- diamond cubic Si (Fd-3m), C on Si's site next to interstitial C, charge 0, spin 1, about D2d symmetry, nucleus: Si with 4 Si at 2.35 to 2.36 Å, 7.22 Å from the atom with the most spin, mean of 8 alike: r2SCAN on HSE06 geometries (remark: the isotropic part lacks core polarization) Fermi-contact hyperfine coupling a for silicon-29 -3.71 MHz, silicon-29 dipolar hyperfine coupling constant (A∥ − A_iso)/2 -0.35 MHz